Computed values

## H-modified Cu(111) (4.6 H nm⁻² added to the bare surface), recoil ejection of H from the surface, outermost H atom with 3 H-Cu bonds to the surface, recoil along the outward surface normal, 0.66 nm² cell, 0 K
r2SCAN+rVV10 on r2SCAN geometries results
remark: the same calculation in r2SCAN missed its lab check on differences between elements' cohesive energies
E_removal (neutral H to infinite separation, unrelaxed): 2.74 eV

## Ge(111), with one Cl on each top Ge atom, recoil ejection of Cl from the surface, kick along the outward normal to the Cl atom, which has 1 Cl-Ge bond to the surface and is outermost, 1.25 nm² cell at 0 K
r2SCAN+rVV10 on r2SCAN geometries results
remark: the same calculation in r2SCAN missed its lab check on differences between elements' cohesive energies
E_removal (neutral Cl to infinite separation, unrelaxed): 3.63 eV

## H-modified Si(100) (10.2 H atoms/nm² added to the clean p(2×2) buckled-dimer surface), recoil ejection of SiH2 from the surface, whole SiH2 group kicked along the outward surface normal, 2 Si–Si bonds to the surface, group's Si atom 1.27 Å below the topmost atom, 1.18 nm² cell, 0 K
PBEsol on r2SCAN geometries results
remark: the same calculation in r2SCAN missed its lab check on differences between elements' cohesive energies
unrelaxed removal energy of neutral SiH2 (all atoms fixed): 5.09 eV

## pristine TiN(100) after an uptake of 1.4 Cl atoms nm⁻², recoil ejection of Cl from the surface, outward normal impulse on an outermost chlorine atom bound to 1 surface titanium atom, 0.71 nm² simulation cell at 0 K
PBEsol on r2SCAN geometries results
remark: not checked against measurements
E_removal (neutral Cl to infinite separation, unrelaxed): 4.52 eV

## bare β-Si3N4(10-10), recoil ejection of N from the surface, outermost N atom with 2 N-Si bonds to the surface, recoil along the outward surface normal, 1.32 nm² cell, 0 K
HSE06 on r2SCAN geometries results
remark: not checked against measurements
E_removal (neutral N to infinite separation, unrelaxed): 7.94 eV

## uncovered GaAs(110) substrate, recoil ejection of As from the surface, outermost As atom with 3 As-Ga bonds to the surface, recoil along the outward surface normal, 1.35 nm² cell, 0 K
r²SCAN results
remark: not checked against measurements
E_removal (neutral As to infinite separation, unrelaxed): 5.75 eV

## α-quartz SiO2(0001) with 9.7 geminal silanols per nm², then modified (added HF: 0.7 per nm²), recoil ejection of F from the surface, kick along the outward normal to the F atom, which has 1 F-Si bond to the surface and lies 2.44 Å below the highest atom, 1.44 nm² cell at 0 K
r2SCAN+rVV10 on r2SCAN geometries results
remark: not checked against measurements
E_removal (neutral F to infinite separation, unrelaxed): 7.15 eV

## Si0.5Ge0.5(100)-(2×1), with one H on each dimer atom, then modified (H replaced by F: 6.5 per nm²), recoil ejection of SiF3 from the surface, surface-normal impulse toward the vacuum on all of SiF3, linked to the slab by 1 Si–Ge bond, its Si located 0.98 Å below the uppermost atom, 1.22 nm² cell at 0 K
r2SCAN+rVV10 on r2SCAN geometries results
remark: not checked against measurements
unrelaxed removal energy of neutral SiF3 (all atoms fixed): 3.00 eV

## H-modified W(110) (3.5 H nm⁻² added to the bare surface), recoil ejection of H from the surface, outermost H atom with 3 H-W bonds to the surface, recoil along the outward surface normal, 0.85 nm² cell, 0 K
RPBE on r2SCAN geometries results
remark: the same calculation in r2SCAN missed its lab check on differences between elements' cohesive energies
E_removal (neutral H to infinite separation, unrelaxed): 2.96 eV

## bare wurtzite ZnO(10-10), recoil ejection of O from the surface, kick along the outward normal to the O atom, which has 3 O-Zn bonds to the surface and is outermost, 1.34 nm² cell at 0 K
RPBE on r2SCAN geometries results
remark: not checked against measurements
E_removal (neutral O to infinite separation, unrelaxed): 5.47 eV

## bare Pd(110), recoil ejection of Pd from the surface, kick along the outward normal to the Pd atom, which has 7 Pd-Pd bonds to the surface and is outermost, 0.86 nm² cell at 0 K
RPBE on r2SCAN geometries results
remark: the same calculation in r2SCAN missed its lab check on differences between elements' cohesive energies
E_removal (neutral Pd to infinite separation, unrelaxed): 3.30 eV

## uncovered AlN(10-10) substrate, recoil ejection of N from the surface, kick 50° from the outward normal at a random open azimuth to the N atom, which has 3 N-Al bonds to the surface and is outermost, 0.93 nm² cell at 0 K
PBEsol on r2SCAN geometries results
remark: not checked against measurements
E_removal (neutral N to infinite separation, unrelaxed): 9.28 eV